compound & space group & method & E_form [eV per atom] \\
\hline
NbSn3SSe7 & P3m1 & HSE06+D3(BJ) & -0.5 \\
V3N & P6322 & MACE-MPA-0 (machine-learned potential) & -0.7 \\